Simulation summary

tetragonal Zn5CdSb4 (space group P-42m) by LDA → density of states N(E) averaged over approximately EF ± 0.2 eV 0.227 states/eV per atom
Co3NiSi8 (space group Cmmm), -0.8% biaxial strain in the (001) plane by GFN1-xTB (tight binding) → energy difference ΔE with respect to the unstrained lattice 1.060 meV/atom, avg. in-plane stress (+ = tension) -1.774 GPa
ZrTaGe2 (space group Pmm2), at 10 GPa by PBEsol → unit cell dimension a 2.975 Å, unit cell dimension b 4.275 Å, c-axis lattice parameter 5.232 Å, density 10.42 g/cm^3, average nearest-neighbor distance ⟨dNN⟩ 2.733 Å, shortest bond length from Zr to its first coordination sphere 2.773 Å
tetragonal Co2FeMn (space group I-4m2), using the MnFePt2 cell parameters by PBE → calculated energy band gap 0.00 eV
monoclinic Al4Ga4N3As5 (space group Pm) by MACE-MPA-0 (machine-learned potential) → K0 73 GPa
Cu2NF (space group P-4m2) by r2SCAN → density of states N(E) averaged over approximately EF ± 0.2 eV 0.317 states/eV per atom, mean magnitude of the group velocity on the Fermi surface 3.600 10⁵ m/s
monoclinic CoIr7Sc4 (space group C2/m), +0.8% uniaxial deformation along [001] by PBE → calculated energy band gap 0.00 eV
FeNiGeSi (space group P21) by PBE → ΔEf -0.32 eV per atom
orthorhombic MnCuAs (space group Pmm2), ε_biax = +1% in the (001) plane by PBE → magnetization M 0.96 Bohr magnetons per atom
AgAu6Sn5 (space group P3m1) by PBEsol → mean atomic volume 21.1 A^3/atom
cubic Al3YN4 (space group Pm-3m) by PBE → mean atomic volume 10.5 A^3/atom
YAgMg (space group P-62m), on the lattice of YAgGe by PET-MAD-S 1.6 (machine-learned potential) → second-order elastic constant C44 46.66 GPa, VRH Poisson's ratio 0.370, longitudinal acoustic velocity (polycrystalline average) 4.425 km/s, S-wave velocity of the polycrystalline material 2.012 km/s, ΘD (elastic) 246.1 K